Calculated properties

amorphous Zn0.64Ge0.3In0.06O1.33 by r2SCAN+rVV10 (remark: a learned potential made the glass; this method failed its lab check; its conductivities tend to be low) -> Allen–Feldman (AF) thermal conductivity at T = 300 K 0.741 W/mK, α(300 K) 0.282 mm²/s